DFT results

Within r²SCAN+rVV10, a two-dimensional structure of PbPTe3 (space group R-3) (2L) is found to have a cleaving energy of 0.25 J m-2.
Within PBE, NbW2VS8 (space group Pmm2) (remark: doubtful: the average over energy may be far from the value at the Fermi level itself, and can even change the other way) is found to have a DOS within ~0.4 eV of E_F of 0.433 states/eV per atom.
A Br-on-Se substitution (BrSe) in a sheet of ordered InSe0.5S0.5 (1/9 substitution) was studied in r²SCAN, where its a equals 3.977 Å, its out-of-plane distance between the outermost atoms equals 5.268 Å, its ⟨d⟩ from the doped site to its 3 NNs equals 2.828 Å and its change in the in-plane area per atom equals 0.881 %.
A neutral vacancy on the Cs sublattice (VCs) in CsCl (caesium chloride) (space group Cmmm) (biaxially strained by -3% in the (110) plane, supercell of 32 atoms, chlorine-rich) was studied in LDA, where its formation energy equals 0.71 eV.
Within PBE, the (1 0 0) Ca2Sb surface (space group I4/mmm) (9.4 Å slab) is found to have a work function Φ of 2.02 eV.
the (0 0 1) Ir2SbAsS2 surface (space group P2_1) (17.7 Å slab) was studied in PET-MAD-S 1.6 (machine-learned potential), where its surface energy equals 1.26 J m-2.
TaNbN2 (space group Imm2) was studied in PBEsol, where its a equals 2.930 Å, its lattice parameter b equals 5.730 Å, its c-axis lattice parameter equals 5.074 Å, its mass density equals 11.77 g/cm³, its ⟨d_NN⟩ equals 2.215 Å and its minimum nearest-neighbour distance equals 2.215 Å.
rocksalt lead monotelluride (space group Fm-3m) was studied in PET-OMat-S (machine-learned potential), where its K_0 equals 37 GPa. As measured, it has a bulk modulus of 41 GPa (cubic, polycrystal, 293 K).
L21-AlNi2Ti was studied in PBE, where its mean atomic volume equals 12.8 Å³/atom.
Within PBE+D3(BJ), a neutral vacancy on the O sublattice (VO) (site 5 of 6) in Zn2MgO3 (space group P3m1) (36-atom supercell, referenced to the pure elements) (remark: doubtful: it includes the strain energy of another functional's geometry) is found to have a formation energy of 3.63 eV.
the (11-20) CdPbTe2 surface (space group R-3m) (6.6 Å slab) was studied in PBEsol (remark: doubtful: the gap is so narrow that the bands may be crossed or inverted), where its theoretical minimum direct band gap equals 0.148 eV.
the (0 0 1) B20 chromium monosilicide surface (4.5 Å slab) was studied in r²SCAN (remark: doubtful), where its work function Φ equals 4.65 eV. In experiments on CrSi (P213), the work function is 3.47 eV (298 K).
Within PBEsol, the (1 1 0) CsCl-type RhY surface (19.1 Å slab) is found to have a ⟨d_NN⟩ of 2.880 Å, a film thickness measured between the outermost atomic centers of 16.90 Å and a minimum nearest-neighbour distance of 2.754 Å.
the (11-20) InAlYN3 surface (space group P3m1) (8.1 Å slab) was studied in PBEsol, where its ⟨d_NN⟩ equals 2.047 Å, its film thickness measured between the outermost atomic centers equals 6.930 Å and its minimum nearest-neighbour distance equals 1.863 Å.
Al8P4Sb3As (space group R3m) was studied in PBEsol, where its heat of formation equals -0.31 eV atom⁻¹.
Within SevenNet-0 (machine-learned potential), NiPtCoRu (space group P4mm) is found to have a mean atomic volume of 12.6 Å³/atom.
Within PBE+D3(BJ), a neutral vacancy on the Te sublattice (VTe) (site 1 of 2) in GaIn3Te2Se2 (space group P3m1) (32-atom supercell, referenced to the pure elements) is found to have a formation energy of 1.62 eV.
The (100) surface of BaBiO2Cl (space group Cmcm) (8.7 Å film) was studied in PBEsol+D3(BJ) (remark: doubtful: it includes the strain energy of another functional's geometry), where its surface energy equals 1.22 J m-2.
the (0 1 0) VNbP2 surface (space group Imm2) (9.9 Å slab) was studied in PBE, where its theoretical bandgap energy equals 0.00 eV.
A neutral Nb vacancy in a sheet of NbSe2 (36-atom cell) was studied in PBE, where its work function Φ equals 5.07 eV.
the (1 1 1) L12 Ni3Mn surface (8.2 Å slab) was studied in PBE, where its ⟨d_NN⟩ equals 2.485 Å, its film thickness measured between the outermost atomic centers equals 6.311 Å and its minimum nearest-neighbour distance equals 2.477 Å.
A (010) slab of ordered BaGe0.5Si0.5 (about 8 Å thick, orientation given in the ordered crystal's axes, with antimony in place of the outermost silicon) was studied in PBE, where its theoretical bandgap energy equals 0.00 eV.
ordered Si0.375Ge0.625 (space group P-43m) was studied in r²SCAN, where its a equals 5.575 Å.
the (11-20) ordered Ga0.5Al0.5P surface (space group P3m1) (9.6 Å slab) was studied in CHGNet 0.3.0 (machine-learned potential), where its surface energy equals 0.45 J m-2.
Within SevenNet-l3i5 (machine-learned potential), a neutral vacancy on the Sb sublattice (VSb) in In3Sb (space group Pm-3m) (32-atom supercell, Sb-rich conditions) is found to have a formation energy of 0.07 eV.
Within BLYP, AlSc2N3 (space group P-3m1) is found to have a mean atomic volume of 10.9 Å³/atom.
A two-dimensional structure of GaAlPBr was studied in r²SCAN, where its IP equals 5.59 eV.
Within PBE, CoBe (space group Pm-3m) (remark: doubtful: the average over energy may be far from the value at the Fermi level itself, and can even change the other way) is found to have a DOS within ~0.4 eV of E_F of 0.921 states/eV per atom and a spin polarization ratio near the Fermi energy of -38.42 %.
YIn3N4 (space group Pm-3m) was studied in WC (remark: doubtful: it includes the strain energy of another functional's geometry), where its energy of mixing ΔE_mix (reference states: YN and InN, both in space group Fm-3m) equals 34.80 meV per atom.
Within PBE, a Zn-on-Al substitution (ZnAl) (site 2 of 5) in ordered W0.5Mo0.5Al5 (space group P312) (1/30 substitution) (remark: doubtful: it includes the strain energy of another functional's geometry) is found to have a ΔE_sub of 0.65 eV.
Within PBE, the (100) surface of InCu3O2 (space group P2) (4.6 Å film) is found to have an E_vac − E_CBM of 3.48 eV.
Within rev-vdW-DF2, a Si-on-As substitution (SiAs) (next to 2 Al and 2 Ga) in AlGa2As3 (space group Imm2) (dopant: Si, 16.7%) is found to have a theoretical widest DOS gap near the Fermi level E_F of 0.357 eV and a theoretical E_gap (HOMO-LUMO) of 0.000 eV.